r²SCAN run on ordered BaMg0.75Zn0.25 [Pmm2] finished: partial DOS of Ba 5d states at EF per eV and Ba atom = 1.11, partial DOS of Zn 3d states at EF per eV and Zn atom = 0.003
HSE06 run on Bi4GeS7 [P-3m1] finished: calculated direct band gap = 1.26 eV, calculated SOC-corrected band gap = 0.67 eV, calculated smallest same-k valence-to-conduction gap with SOC = 0.67 eV
r²SCAN run on intermetallic Hf2PtGa2 [P4/mbm] finished: DOS at the Fermi level = 0.31 per eV per atom
r²SCAN run on Li2UZr2Se6 [C2/m] finished: electronic density of states N(EF) with SO coupling = 0.34 per eV per atom
r²SCAN run on BaAl2TeO6 [C2/c] finished: electron m* at 11° relative to the c axis = 3.0 m₀, effective mass of electrons along the crystallographic b axis = 5.9 m₀, effective electron mass at 11° to the a* axis = 14 m₀
r²SCAN run on intermetallic HfCoPdAl [F-43m] finished: Al 3p orbital occupancy per atom = 2.5, EF-referenced center of mass of the occupied Al 3p partial DOS = -3.35 eV
r2SCAN+rVV10 run on Mn3GeS7 [P1] finished: band gap pressure coefficient = -58.7 meV/GPa, calculated band gap volume deformation potential = 1.35 eV, calculated volume deformation potential of the minimum direct band gap = 0.92 eV, fractional change in magnetic moment per fractional change in volume = 0.18, B = 23.0 GPa
r2SCAN+U run on zinc cobalt manganese fluoride ZnCoMnF6 [P-31c] finished: conduction-band effective mass parallel to the ab plane = 0.54 m₀, effective electron mass in the c direction = 0.61 m₀